Calculated properties

At the r²SCAN level, InNbO4 in Pnc2, orthorhombic (remark: signs depend on the cell's orientation) shows a d33 coefficient for second-harmonic generation of -3.86 pm/V, a d32 coefficient for second-harmonic generation of -2.88 pm/V and a d31 coefficient for second-harmonic generation of -2.48 pm/V.